Simulation summary

Within PBEsol, GaBN₂ (P3m1) (+2% biaxial (0001) strain at constant perpendicular cell length) is found to have a mh* (harmonic average over directions) of 0.682 m₀, a ΔE vs. the undeformed cell of 11.16 meV per atom and a ⟨σ∥⟩ (tension positive) of 10.27 GPa. Lu₂Ba₂O₅ (Ima2) (under biaxial strain of -0.75% in the (100) plane) was studied in PBEsol, where its calculated smallest direct gap equals 2.133 eV. C18H10Cl2 (P-1) (at 2 GPa) was studied in TASK, where its calculated smallest direct gap equals 1.321 eV. Within PBEsol, Mn16PbGe (C2/m) is found to have a frequency of the lowest Γ-point optical mode (negative values denote imaginary frequencies) of 78.81 cm^-1. Within optB88-vdW, MoTa₃N₂ (P3m1) is found to have a calculated Eg of 0.00 eV. Within PBE0, SnZrS₂Se₂ (P3̄m1) (keeping the TiSnS₂Se₂ lattice) is found to have a calculated smallest direct gap of 2.371 eV. C₂H₁₂Ga₂N₂ (P2₁/c) (at 2 gigapascals) was studied in DSH, where its calculated smallest direct gap equals 7.465 eV. Within r2SCAN+rVV10, Co₅Si₆ (Immm) is found to have a formation energy from the elements of -0.36 eV per atom. PtCa₂O₄ (Cmmm) (at 3 gigapascals) was studied in HSE06, where its calculated smallest direct gap equals 3.482 eV. C₆H₉TlF₃NO (P2₁/c) was studied in r2SCAN+D3(BJ), where its Voigt–Reuss–Hill shear modulus equals 6.09 GPa, its polycrystalline Young's modulus (Hill) equals 15.83 GPa and its VRH Poisson's ratio equals 0.300. Cr2S3Se (P3m1) (+0.5% biaxial strain in the (0001) plane) was studied in r2SCAN+D3(BJ), where its strain perpendicular to the (0001) plane equals -0.379 %. Al₂Co₄FeCr (R3̄m) was studied in r2SCAN, where its formation energy from the elements equals -0.31 eV per atom.